According to DD-PBE0 on HSE06 geometries, interstitial K in α-quartz SiO2 (space group P3221) (charge 0, spin 1/2, about C1 symmetry, nucleus: Si with 4 O at 1.68 to 1.75 Å, with the most spin) (remark: this charge is never the stable one; the isotropic part lacks core polarization) has a Fermi-contact hyperfine coupling a for silicon-29 of -1190 MHz and an axial component b of the ²⁹Si hyperfine tensor (A∥ = a + 2b) of -45.7 MHz. At the r2SCAN on HSE06 geometries level, a Ta substitutional on Si (Ta_Si) in zinc blende Si0.5Ge0.5 (an ordered alloy, charge 0, spin 1/2, about D2d symmetry, nucleus: Si with 4 Ge at 2.40 Å, 3.95 Å from the atom with the most spin, mean of 4 alike) (remark: the isotropic part lacks core polarization) shows a Fermi-contact hyperfine coupling a for silicon-29 of -1.33 MHz and an axial component b of the ²⁹Si hyperfine tensor (A∥ = a + 2b) of 0.25 MHz. According to HSE06 hybrid DFT, an Os substitutional on Si (Os_Si) in 4H-SiC (space group P6_3mc, no. 186) (4H polytype, charge -1, spin 1/2, on the hexagonal site of Si, about Cs symmetry, nucleus: Si with 4 C at 1.85 to 1.90 Å, 3.09 Å from the atom with the most spin, mean of 2 alike) (remark: the isotropic part lacks core polarization) has a Fermi-contact hyperfine coupling a for silicon-29 of -19.4 MHz and an axial component b of the ²⁹Si hyperfine tensor (A∥ = a + 2b) of -1.47 MHz. According to r2SCAN on HSE06 geometries, the Ni–Zn complex (Ni_i–Zn_Si) in Si (charge 0, spin 1, about C3v symmetry, nucleus: Si with 4 Si at 2.34 to 2.36 Å, 4.92 Å from the atom with the most spin, mean of 3 alike) (remark: the ground state is unsure; the isotropic part lacks core polarization) has a Fermi-contact hyperfine coupling a for silicon-29 of -9.17 MHz and an axial component b of the ²⁹Si hyperfine tensor (A∥ = a + 2b) of -1.95 MHz. According to DD-PBE0 on HSE06 geometries, a Co substitutional on Hf (Co_Hf) in HfSiO4 (space group I4_1/amd, no. 141) (charge -2, spin 3/2, about Cs symmetry, nucleus: Si with 4 O at 1.60 to 1.63 Å, 3.49 Å from the atom with the most spin) (remark: the isotropic part lacks core polarization) has a Fermi-contact hyperfine coupling a for silicon-29 of -2.96 MHz and an axial component b of the ²⁹Si hyperfine tensor (A∥ = a + 2b) of -0.52 MHz. According to r2SCAN on HSE06 geometries, the Mg–C complex (Mg_Si–C_N) in beta-Si3N4 (charge 0, spin 1/2, on the N site with 3 Si at a mean 1.73 Å, about C1 symmetry, nucleus: Si with 3 N at 1.71 to 1.73 Å and 1 C at 1.91 Å, 1.91 Å from the atom with the most spin, the lower in isotropic coupling's size of 2 such) (remark: the isotropic part lacks core polarization) has a Fermi-contact hyperfine coupling a for silicon-29 of 17.4 MHz and an axial component b of the ²⁹Si hyperfine tensor (A∥ = a + 2b) of -1.89 MHz. According to HSE06 hybrid DFT, the N–F complex (N_O–F_O) in zircon (ZrSiO4) (charge +1, spin 1/2, about Cs symmetry, nucleus: Si with 3 O at 1.62 to 1.63 Å and 1 N at 1.74 Å, 1.74 Å from the atom with the most spin) (remark: the isotropic part lacks core polarization) has a Fermi-contact hyperfine coupling a for silicon-29 of 33.7 MHz and an axial component b of the ²⁹Si hyperfine tensor (A∥ = a + 2b) of 1.01 MHz.